Computed values

ZrTe2 in Fd-3m, No. 227 was studied in r²SCAN+D4, where its shear modulus equals 19 GPa and its Young's modulus equals 47 GPa.

BaRh8Ga6Bi2 in P4/mmm was studied in r2SCAN, where its shear modulus equals 50 GPa and its Young's modulus equals 128 GPa.

Pd6ScCa in P4/mmm, No. 123 was studied in r2SCAN, where its shear modulus equals 41 GPa and its Young's modulus equals 112 GPa.

Pt3Ga2GeSi3 in Imm2 was studied in r2SCAN, where its shear modulus equals 30 GPa and its Young's modulus equals 85 GPa.

monoclinic AlGaO3 was studied in r²SCAN+rVV10, where its shear modulus equals 95 GPa and its Young's modulus equals 246 GPa.

K5PS in P6_3/mmc, No. 194 was studied in r²SCAN+rVV10, where its shear modulus equals 10 GPa and its Young's modulus equals 25 GPa.

Cd31Hg5Te28Se8 in P-4m2, No. 115 was studied in r²SCAN+rVV10, where its shear modulus equals 13 GPa and its Young's modulus equals 36 GPa.

Within r2SCAN, VAl3O6 in R3, No. 146 is found to have a shear modulus of 120 GPa and a Young's modulus of 311 GPa.

CsCo24Ge26 in P-62m was studied in r2SCAN, where its shear modulus equals 58 GPa and its Young's modulus equals 143 GPa.

Co8Mn4NbTa3Sb8 in C2, No. 5 was studied in r2SCAN, where its shear modulus equals 73 GPa and its Young's modulus equals 188 GPa.

Ba5P3 in R-3m, No. 166 was studied in r²SCAN+rVV10, where its shear modulus equals 6 GPa and its Young's modulus equals 16 GPa.

AlCo2P in P4/mmm, No. 123 was studied in r2SCAN, where its shear modulus equals 74 GPa and its Young's modulus equals 192 GPa.

Al3NiFe3Mn in R-3m, No. 166 was studied in r2SCAN, where its shear modulus equals 84 GPa and its Young's modulus equals 206 GPa.

Within r²SCAN+rVV10, Lu2VO8As in I-4m2, No. 119 is found to have a shear modulus of 63.8 GPa and a Young's modulus of 169 GPa.

Fe2Se3O12 in R-3, No. 148 was studied in r²SCAN+U, where its shear modulus equals 29 GPa and its Young's modulus equals 73 GPa.

YGe3 in Cmcm, No. 63 was studied in LDA, where its shear modulus equals 61 GPa and its Young's modulus equals 148 GPa.

ThO in Fm-3m, No. 225 was studied in r²SCAN+rVV10, where its shear modulus equals 86 GPa and its Young's modulus equals 222 GPa.

Within r²SCAN+rVV10, Zr2HSe in P4/nmm, No. 129 is found to have a shear modulus of 57 GPa and a Young's modulus of 144 GPa.

Zn9In(CN2)10 in P1 was studied in r2SCAN, where its shear modulus equals 21 GPa and its Young's modulus equals 58 GPa.

Hg3Hf5N3 in P6_3mc, No. 186 was studied in r2SCAN, where its shear modulus equals 69 GPa and its Young's modulus equals 180 GPa.

Within r²SCAN+rVV10, Mg2FeRu3Os2Si8 in P-1 is found to have a shear modulus of 125 GPa and a Young's modulus of 311 GPa.

V2Ni2O7 in C2/m, No. 12 was studied in r²SCAN+rVV10, where its shear modulus equals 51 GPa and its Young's modulus equals 136 GPa.

Within r²SCAN+rVV10, Ta8CsTe12 in P-1, No. 2 is found to have a shear modulus of 15 GPa and a Young's modulus of 36 GPa.

Sc7Ge2S6 in Fm-3m was studied in r2SCAN, where its shear modulus equals 59 GPa and its Young's modulus equals 144 GPa.